Crystal & Symmetry & System & Functional & Surface energy per unit area [J/m2] \\
\hline
YSc$_{4}$O & Cmcm, orthorhombic & (021) slab, outermost layer Sc, subsurface Sc and ScO & r2SCAN meta-GGA & 1.22 \\